r²SCAN predicts that tetragonal N2TiV (space group P4/mmm, No. 123) has an unscreened Drude plasma energy of 3.07 eV, an energy of the lowest-lying plasmon of 12.26 eV, a −Re(ε)/Im(ε) at a wavelength of 633 nm of 0.66, a solar absorptance of an opaque sample of 42 %, a visible light transmittance of a 10 nm film of 34 % and an average interband contribution to Im(ε) in the 800–2500 nm range of 30.
r²SCAN predicts that Ac3O4I (space group P4/mmm) has a calculated smallest direct band-gap energy E_g,dir of 3.47 eV and a calculated E_g^SOC of 3.20 eV.